Calculated properties

formula  system  functional  remark  result
otherwise hydrogen-terminated Si(001) 2x1 surface  reaction H* + Br* → HBr(g) (recombinative desorption) at the two atoms of one dimer (Si-H and Ge-Br), 2.36 nm² cell  transition-state theory on RPBE//r²SCAN+rVV10  r2SCAN+rVV10 missed its lab check on barriers; the products lie above the transition state; the saddle may be that of another motion  log10 of k in 1/s for the activated step at a temperature of 400 °C -2.3; log10 of k in 1/s for the activated step at a temperature of 600 °C 1.5; log10 of k in 1/s for the activated step at a temperature of 800 °C 3.9; log10 of k in 1/s for the activated step at a temperature of 1000 °C 5.6
α-cristobalite SiO2(101) with 4.9 single silanols per nm²  reaction O-SiH2I* + H2O + H2O → O-SiH2(OH)* + HI + H2O (co-reactant's ligand exchange; following O-H* + SiH2I2 → O-SiH2I* + HI; the grafted Si is bonded to one O of the surface), 1.63 nm² cell  transition-state theory on HSE06-D3(BJ)//r²SCAN+rVV10  r2SCAN+rVV10 missed its lab check on barriers; a higher saddle may lie on the way; the products lie above the transition state  log10 of the rate coefficient in s⁻¹ for the barrier crossing out of an intermediate at 100 °C 4.5; log10 of the rate coefficient in s⁻¹ for the barrier crossing out of an intermediate at 200 °C 6.5; log10 of the rate coefficient in s⁻¹ for the barrier crossing out of an intermediate at 300 °C 7.9; log10 of the rate coefficient in s⁻¹ for the barrier crossing out of an intermediate at 400 °C 8.8
2×1-reconstructed Si(001) with rebonded SB steps, otherwise H-terminated  reaction H2O(g) → OH* + H* (dissociative adsorption) at the two atoms of the upper terrace's last dimer (bare Si and bare Si), 4.73 nm² cell  transition-state theory on HSE06-D3(BJ)//r²SCAN+rVV10 with a ωB97M-V cluster correction  r2SCAN+rVV10 missed its lab check on barriers  log10(k/s⁻¹) from the adsorbed state at 1000 °C 11.9